| formula | symmetry | case | theory | lowest Γ-point phonon frequency excluding acoustic modes (imaginary reported as negative) [cm^-1] |
|---|---|---|---|---|
| TiCuAl2 | P4/mmm, tetragonal | on the lattice of ScCuAl2 | PET-OMat-S (machine-learned potential) | 103.3 |